hydroxylated α-Al₂O₃(0001) surface with 15.3 bridging OH groups per nm², band of the bend of OH bonded to two Al (the 3rd highest in wavenumber of 3 such; one mode per cell) at the reacting site before the step O-H* + Si(nPr)Cl3 → O-Si(nPr)Cl2* + HCl, 1.4 nm² supercell by r2SCAN+rVV10 (remark: not checked against measurements; less sure, as it couples to atoms that were held) → IR intensity per cell with the field normal to the surface 3.8 km/mol
a-GeS₂, reaction Ge-S + HCl → Ge-Cl + H-S of one molecule with one Ge-S bond, once the molecule has reacted with one 2.35 Å bond between the attacked Ge (bonded to 2 S) and the leaving S (bonded to 2 Ge, bond angle 83°), selected for its low transition state by r2SCAN+rVV10 (remark: a learned potential made the glass; the attacked bond doesn't fully break) → d(Ge–S) between the attacked and leaving atoms 2.83 Å, distance between the attacked Ge and the Cl of the molecule 2.24 Å, distance between the attacking molecule's chlorine and the transferring hydrogen 2.80 Å, distance between the leaving-group sulfur and the transferring hydrogen 1.35 Å
RuTi (Pm3̄m), F bound to the Ti vacancy, 1 Ru and 4 Ti around F, after a single Ru atom has migrated from its regular site to one normally occupied by Ti by DFT (r2SCAN) (remark: rough, from a coarse k-mesh) → relaxation volume -1.7 Å³
monoclinic HfO₂, Ba at the Hf position paired with Ti at the Hf position, charge -3, spin 1/2, about C1 symmetry, nucleus: O with 3 Hf at 2.13 to 2.23 Å and 1 Ti at 2.24 Å, 2.24 Å from the atom with the most spin by DD-PBE0 on HSE06 geometries → Fermi contact hyperfine coupling a_iso of ¹⁷O -2.19 MHz, uniaxial hyperfine constant b of the oxygen-17 nucleus (A∥ = a + 2b) -1.97 MHz, e²qQ/h for ¹⁷O -0.44 MHz, net spin within the atom's Voronoi cell 0.017 electrons
bixbyite Sc₂O₃, H interstitial defect, ground-state configuration along the migration path by DFT (r2SCAN) (remark: a rival form or path lies close; not checked against measurements) → lowest diagonal component of the elastic dipole tensor in its principal axes, for charge state -1 and a Fermi level at the valence band edge (positive if it swells the crystal) 2.4 eV, P_2 (principal elastic dipole components ordered P_1 ≤ P_2 ≤ P_3, positive = expansive), q = -1, E_F = E_VBM 4.8 eV, highest elastic dipole principal value for the defect with charge -1, Fermi level at the top of the valence band (expansion positive) 4.8 eV
amorphous multicomponent oxide with In, Ga and Zn cations in a mole ratio of 3:1:1, O atom (bonded to 2 In and 1 Ga; to 3 In and 1 Ga without the defect; 1.44 Å from the defect) at interstitial H (charge -1; as a hydroxyl; nearest metals Zn at 2.3 Å, In at 2.5 Å, Zn at 2.5 Å, In at 2.7 Å and In at 3.0 Å) by LAK on r2SCAN geometries (remark: such values missed their lab check; a learned potential made the glass; metals trap two of the electrons, and in HSE06 such forms are almost never as stable as charge +1) → ¹⁷O C_Q 2.59 MHz
HfZrO₄ (Pc), Al at the Hf position paired with Ti at the Hf position, polar orthorhombic phase, Hf and Zr in alternate (001) planes, charge 0, spin 1/2, about C1 symmetry, nucleus: Hf with 7 O at 2.05 to 2.30 Å, 3.61 Å from the atom with the most spin by r2SCAN on HSE06 geometries (remark: a lower, rearranged state exists; the isotropic part lacks core polarization) → isotropic hyperfine coupling constant of ¹⁷⁷Hf -9.00 MHz, axial part (A∥ − A_iso)/2 of the ¹⁷⁷Hf hyperfine tensor 0.39 MHz
zinc-blende BN, Pt interstitial defect by r2SCAN with HSE06 band edges (remark: a lower state may be missing; the guest may have taken a host atom's site; not converged with the cell's size; spin-orbit coupling matters here, and is left out; less sure for a partly filled d or f shell; an unsure finite-size correction; the host's gap may be too narrow) → (2+/+) double donor level above the valence band 1.75 eV, (2+/+) double donor level below the conduction band 4.04 eV
AlP (F-43m) with Te on 6.25% of the P sites (1.5×10²¹ cm⁻³), periodic array of neutral dopants, at the undoped r2SCAN lattice by DFT (r2SCAN) (remark: not checked against measurements) → mean linear eigenstrain of the cell 0.596 %, linear lattice dilation per unit dopant density 3.92 Å³, theoretical ΔE_g from dopant-induced strain only 0.032 eV
α-cristobalite SiO2(101) with 4.9 single silanols per nm², C atom (in C8H17CoN2; bonded to 3 H and C; C-C 1.50 Å) of the adsorbed product of the step O-H* + Co(iPr-amd)2 → O-Co(iPr-amd)* + HiPr-amd (iPr-amd = N,N'-diisopropylacetamidinato), coverage 0.61 per nm² by PBEsol ΔSCF on r2SCAN+rVV10 geometries (remark: its lab check passed, but had no case like this; the product may have lower forms) → BE(C 1s) relative to E_vac of the surface prior to adsorption (single-line experimental calibration) 290.90 eV
Mg₃CdTe₄ (P4̄3m), Sn at the Mg position, ordered phase of the alloy by DD-RSH-CAM → emission linewidth at 300 K for electron capture by the +1 charge state 0.34 eV
otherwise clean (101̄0)-oriented AlN surface, reaction Mg(C5H5)2(g) + NH2* → NH(MgC5H5)* + C5H6(g) (exchange with a surface group; the two bonds swap partners) at a surface Al atom, H on an adjacent N, 1.23 nm² surface cell by ωB97M-V//r2SCAN+rVV10 (remark: not checked against measurements; a higher saddle may lie on the way; a lower path may exist; crowded by its periodic images) → TS energy vs. separated reactants -0.43 eV, reverse reaction barrier relative to the adsorbed product state 0.25 eV
one helium atom introduced into the amorphous W₂N structure, mean across simulation boxes, uncorrected for zero-point motion by PBEsol on rescaled r2SCAN geometries (remark: not checked against measurements; a cell of the glass isn't fully settled; a learned potential made the glass) → E_sol per atom at the most stable site, He gas reference 0.96 eV
MnCl₂(101̄4) surface, reaction Mn* + 2 Cl* + NH3(g) → Mn vacancy + MnCl(NH2)(g) + HCl(g) at a top Mn atom (originally bonded to 5 Cl), surface unit cell of 1.58 nm² by r2SCAN+rVV10 (remark: this method missed its lab check on which materials etch) → overall reaction energy per atom removed 4.14 eV
TiO₂(001) (anatase, hydroxylated, terminal OH at 4.7 nm⁻²), surface O atom (bonded to Ti; accepting an H bond from N, accepting 2 H bonds from O; 0.2 Å below the adsorbate-free surface's top heavy atom) beside reacted HNMe2 (turned into C2H8N (with H from the slab, with no bond to the surface)), coverage 0.78 × 10¹⁴ cm⁻² by r2SCAN ΔSCF on r2SCAN+rVV10 geometries (remark: the real surface's full reconstruction is left out; other products may be lower) → BE(O 1s) relative to E_vac of the surface prior to adsorption (single-line experimental calibration) 535.31 eV, O 1s chemical shift referenced to the substrate's own O 1s line -0.34 eV, O 1s CLS in the initial-state approximation, relative to the substrate peak -0.67 eV, final-state contribution to the O 1s core-level shift relative to the substrate peak 0.33 eV
diffusion of the interstitial B in bulk CsCl-type RhAl by DFT (PBEsol) (remark: not checked against measurements) → migration activation energy 0.56 eV